Calculated properties

Crystal, Space group, Method, Result, experiment
H6 Na2 O6 Sn1, No. 148, r2SCAN+rVV10 shifted to the HSE06 gap, n_o(589 nm) 1.60; real part of the refractive index for E ∥ c at 589 nm 1.59, "refractive index 1.568 (hexagonal, single crystal, at 589 nm, in the basal plane), refractive index 1.582 (hexagonal, single crystal, at 589 nm, along c)"
Np1 Pu1 S4 Tl2, No. 10, r2SCAN+rVV10 shifted to the HSE06 gap, "n(589 nm, E ⊥ ab) 2.68; refractive index n_b at 589 nm 3.57; index of refraction for a-polarized light (589 nm) 3.72", -
Ge1 Si1, No. 187, r2SCAN shifted to the HSE06 gap, n_o(589 nm) 3.96; real part of the refractive index for E ∥ c at 589 nm 4.25, -
Bi6 Mg1 O16 S2, No. 5, r2SCAN shifted to the HSE06 gap with spin–orbit coupling, real part of the refractive index at 589 nm with the electric field 6° off the a axis 2.06; refractive index n_b at 589 nm 2.15; refractive index at 589 nm for light polarized nearly perpendicular to the ab plane 2.21, -
K3 Te6 U2 V1, No. 12, r2SCAN+rVV10 shifted to the HSE06 gap, "n(589 nm, E ⊥ ab) 2.56; refractive index n_b at 589 nm 2.62; index of refraction for a-polarized light (589 nm) 2.82", -
CaMg2Sb2, P-3m1, r2SCAN+rVV10 shifted to the HSE06 gap, n_o(589 nm) 3.56; real part of the refractive index for E ∥ c at 589 nm 3.71, -
Cl6 Pb1 Ru1, No. 12, r2SCAN+rVV10 shifted to the HSE06 gap, refractive index n_b at 589 nm 2.23; index of refraction at 589 nm approximately perpendicular to the bc-plane 2.31; refractive index at 589 nm at 8° to the c axis 3.02, -
Ge1 La2 N5 Nb1, No. 36, r2SCAN shifted to the HSE06 gap, index of refraction for a-polarized light (589 nm) 3.27; refractive index n_b at 589 nm 3.01; real part of the refractive index for E ∥ c at 589 nm 2.96, -
C17H8Br2O3, No. 15, r2SCAN+rVV10 shifted to the HSE06 gap, refractive index at 589 nm at 29° to the c axis 1.61; refractive index n_b at 589 nm 2.12; real part of the refractive index at 589 nm with the electric field 13° off the a axis 2.52, -
C32H26CoF6N4O6, No. 2, r2SCAN+rVV10 shifted to the HSE06 gap, 589 nm refractive index along an indicatrix axis inclined at 48° to b 1.60; real part of the refractive index at 589 nm with the electric field 24° off the a axis 1.74; refractive index at 589 nm at 30° to the c axis 1.95, -
Bi2 O5 Si1, No. 36, r2SCAN shifted to the HSE06 gap, index of refraction for a-polarized light (589 nm) 2.12; refractive index n_b at 589 nm 2.18; real part of the refractive index for E ∥ c at 589 nm 2.19, -
Nd2Fe2O3Se2, I4/mmm, r2SCAN shifted to the HSE06 gap, n_o(589 nm) 2.49; real part of the refractive index for E ∥ c at 589 nm 2.29, -
β-BaV2(P2O7)2, -, r2SCAN+U shifted to the HSE06 gap, 589 nm refractive index along an indicatrix axis inclined at 31° to b 1.65; refractive index at 589 nm at 28° to the c axis 1.67; real part of the refractive index at 589 nm with the electric field 24° off the a axis 1.70, -
H6 O16 S4 Zn1, No. 14, r2SCAN+rVV10 shifted to the HSE06 gap, refractive index at 589 nm at 47° to the c axis 1.55; refractive index n_b at 589 nm 1.60; real part of the refractive index at 589 nm with the electric field 33° off the a axis 1.61, -
Br10 Pd1 Y6, No. 2, r2SCAN+rVV10 shifted to the HSE06 gap, refractive index at 589 nm at 35° to the c axis 1.98; real part of the refractive index at 589 nm with the electric field 39° off the a axis 2.18; 589 nm refractive index along an indicatrix axis inclined at 24° to b 2.16, -
Ba2 In1 S5 Tb1, No. 36, r2SCAN+rVV10 shifted to the HSE06 gap, index of refraction for a-polarized light (589 nm) 2.47; refractive index n_b at 589 nm 2.41; real part of the refractive index for E ∥ c at 589 nm 2.45, -
orthorhombic perovskite PrRhO3, -, r2SCAN shifted to the HSE06 gap, index of refraction for a-polarized light (589 nm) 3.09; refractive index n_b at 589 nm 2.93; real part of the refractive index for E ∥ c at 589 nm 2.99, -
Br6 Cs1 La1 Ni1, No. 149, r2SCAN+U+rVV10 shifted to the HSE06 gap, n_o(589 nm) 1.81; real part of the refractive index for E ∥ c at 589 nm 1.77, -
Ca1 Hf1 O7 Si2, No. 5, r2SCAN shifted to the HSE06 gap, refractive index at 589 nm at 6° to the c axis 1.72; refractive index n_b at 589 nm 1.75; index of refraction at 589 nm approximately perpendicular to the bc-plane 1.76, -
C14H12ClIN2O3, No. 2, r2SCAN+rVV10 shifted to the HSE06 gap, real part of the refractive index at 589 nm with the electric field 43° off the a axis 1.57; refractive index at 589 nm at 46° to the c axis 2.00; 589 nm refractive index along an indicatrix axis inclined at 34° to b 2.03, -
La5As4N, I4, r2SCAN+rVV10 shifted to the HSE06 gap, n_o(589 nm) 3.07; real part of the refractive index for E ∥ c at 589 nm 3.34, -
Bi4TeS5, C2/m, r2SCAN shifted to the HSE06 gap with spin–orbit coupling, "real part of the refractive index for E ∥ c at 589 nm 3.09; refractive index n_b at 589 nm 3.34; RI (589 nm, ⊥ bc plane) 3.95", -
Se1 Te1, No. 19, r2SCAN+rVV10 shifted to the HSE06 gap, index of refraction for a-polarized light (589 nm) 5.07; refractive index n_b at 589 nm 3.18; real part of the refractive index for E ∥ c at 589 nm 3.67, "Se1 Te1 (phase not stated): refractive index 2.8 (film, at 550 nm)"
Cs2BeSe2, Cmmm, r2SCAN+rVV10 shifted to the HSE06 gap, index of refraction for a-polarized light (589 nm) 2.18; refractive index n_b at 589 nm 1.95; real part of the refractive index for E ∥ c at 589 nm 1.94, -